Calculated properties

HSE06 run on Al₇P₂As₃N₂ (R3m) finished: theoretical band gap = 0.2 eV
HSE06 run on rock salt InN (Fm3̄m), +6.75% [110]/[001] shear strain finished: theoretical band gap = 0.8 eV; vs experimental value: unstrained InN (P63mc): band gap 0.7 eV (approximate)
LC-ωPBE run on AgHS (Aem2), biaxially strained by +1.5% in the (100) plane, cell otherwise fixed finished: theoretical band gap = 8.0 eV
HISS+SOC run on Cu₂Te₂S (C2/m), constrained to the Ag₂Te₂S lattice finished: theoretical band gap = 0.0 eV